HSE06 run on zinc-blende GaAs (F-43m), As on Ga's site next to B on Ga's site, charge +1, spin 1/2, about Cs symmetry, nucleus: As with 1 As at 2.49 Å and 3 Ga at 2.49 Å, 4.15 Å from the atom with the most spin, mean of 2 alike (remark: the isotropic part lacks core polarization; in a test radical the isotropic part was over 25% off the all-electron value) finished: arsenic-75 hyperfine tensor eigenvalue with the smallest absolute value = 7.64 MHz, ⁷⁵As principal hyperfine coupling constant of intermediate magnitude = 8.18 MHz, largest-magnitude principal value of the ⁷⁵As hyperfine tensor = 89.3 MHz